Computed values

According to mBEEF, Ga2InAg3Se6 (space group #12) ([100] axis strained uniaxially by +4.5%) (remark: doubtful: the cells may differ in a second way, such as a distortion that only some of them made, so their differences needn't come from the stated change) has a DOS near EF (about ±0.4 eV) of 0.117 states/eV per atom.
According to DFT-PBEsol, Al6Ga4TiHf (space group #121) has a DOS near EF (about ±0.4 eV) of 0.428 states/eV per atom.
At the DFT (LDA) level, Cu9In4 (space group P-43m) (at 7.5 GPa) shows a DOS near EF (about ±0.4 eV) of 0.179 states/eV per atom.
At the rev-vdW-DF2 level, Sn4S5Te3 (space group #156) (+2% [1-100] uniaxial strain, lateral dimensions fixed) shows a DOS near EF (about ±0.4 eV) of 0.348 states/eV per atom, an energy relative to the unstrained structure of 2.195 meV atom⁻¹ and a uniaxial tensile stress (negative in compression) of 1.471 GPa.
According to rev-vdW-DF2, Ir3MnO8 (space group #166) has a DOS near EF (about ±0.4 eV) of 0.695 states/eV per atom, a spin polarisation near the Fermi level of 1.39 % and a highest spin magnetic moment among all atomic sites of 2.835 μ_B.
At the vdW-DF-cx level, Re2W2S3Te5 (space group #156) shows a DOS near EF (about ±0.4 eV) of 0.441 states/eV per atom, a spin polarisation near the Fermi level of 4.40 % and a highest spin magnetic moment among all atomic sites of 0.221 μ_B.
At the MGGAC level, V3WS2Se6 (space group #156) shows a DOS near EF (about ±0.4 eV) of 0.210 states/eV per atom, a spin polarisation near the Fermi level of 6.04 % and a highest spin magnetic moment among all atomic sites of 1.149 μ_B.
According to MS-B86bl, Ga4AgCu3Pt8 (space group #71) (at 5 GPa) has a DOS near EF (about ±0.4 eV) of 0.260 states/eV per atom.
According to DFT-r2SCAN, MoTa2Si2C5 (space group #156) (P3m1 configuration, 0% heteroatomic pairs) has a DOS near EF (about ±0.4 eV) of 0.344 states/eV per atom and an energy relative to the P3m1 ordering with 43% unlike pairs of -98.37 meV atom⁻¹.
According to DFT-PBEsol, SnY4PTe2 (space group #74) (C2/m configuration, 46% heteroatomic pairs) has a DOS near EF (about ±0.4 eV) of 0.324 states/eV per atom and an energy relative to the P2/m ordering with 46% unlike pairs of 0.428 meV atom⁻¹.
At the DFT-HSE06 level, Ba5As3 (space group #193) (+4.5% biaxial strain parallel to (0001)) shows a DOS near EF (about ±0.4 eV) of 0.344 states/eV per atom.
At the DFT-r2SCAN level, Ni6Ru2Si3Ge (space group #6) shows a DOS near EF (about ±0.4 eV) of 0.578 states/eV per atom.